Simulation summary

[GGA-PBEsol] BaSnS2 (P21/c), (010) surface, 6.0 Å film: VBM depth below vacuum = 4.0 eV
[GGA-PBEsol] cubic Ta4InTe4Se4 (F-43m), (001) surface plane, slab thickness = 5.5 Å: γ_surf = 0.4 J/m^2
[r²SCAN] IrCoGeSi (P21), (100) surface, 13.8 Å film: WF = 4.6 eV
[GGA-PBEsol] monoclinic Al5Sb2As3 (Cm): average nearest-neighbor distance around Sb (CN = 4) = 2.642 angstrom